First-principles data

## hexagonal close-packed Lu
HSEsol results
Lu spin moment: 0.34 μ_B

## LuCo3 (R-3m, No. 166)
DFT (r2SCAN) results
Lu spin moment: 0.25 μ_B
Co spin moment: 1.85 μ_B

## cubic Laves phase LuFe2
DFT (r2SCAN) results
Lu spin moment: 0.48 μ_B